First-principles data

According to DFT-r2SCAN, CuHg2GaS4 (I-4) has a lattice thermal conductivity in its best direction at 300 K by the Boltzmann equation in r2SCAN of 0.90 W/(m K).
At the DFT-HSE06 level, RbZnScTe3 (Cmcm) shows a computed least direct gap of 1.73 eV.